First-principles data

HSE12s gives C2ScY3 (space group R-3m) an average volume per atom of 21.7 A^3/atom. r²SCAN+SOC gives AlCu5 (space group F-43m) an average volume per atom of 12.5 A^3/atom.